Calculated properties

Mo-doped cubic SrTiO3 (Pm-3m) with 3.7% of the Ti sites substituted (6.2×10²⁰ cm⁻³), periodic array of neutral dopants, at the undoped r2SCAN lattice, a competing form, site symmetry m-3m by r²SCAN (remark: not checked against measurements) => energy relative to the preferred form with site symmetry 4/mmm 0.060 eV, average distance from Mo to its nearest neighbors 1.965 Å, deviation of the molybdenum position from the ideal site 0.00 Å, magnetic moment per dopant atom 2 μB